Simulation summary

1. Mg2TiGeO6 (space group R3), biaxially strained by +1.2% in the (0001) plane: RPBE electron effective mass m* 1.21 m_0
2. LiCuCl2 (space group R-3m), at 12 GPa: PW91 electron effective mass m* 0.41 m_0
3. SrSnTi2O6 (space group I-42m): PBE+U (remark: doubtful) electron effective mass m* 0.76 m_0
4. WMoS2Se2 (space group Pm), biaxially strained by +1.5% in the (001) plane: vdW-DF-cx electron effective mass m* 0.70 m_0
5. GaAl2N2As (space group P2_1): vdW-DF-cx electron effective mass m* 0.18 m_0
6. Ge2ZrTiO6 (space group R3m): GGA-PBE electron effective mass m* 1.49 m_0
7. SnGe3Se2S2 (space group Pm), biaxially strained by +3% in the (001) plane, cell otherwise fixed: PW91 electron effective mass m* 0.30 m_0
8. NaBiS2 (space group I4_1/amd), biaxially strained by +3% in the (001) plane: GGA-PBEsol electron effective mass m* 0.16 m_0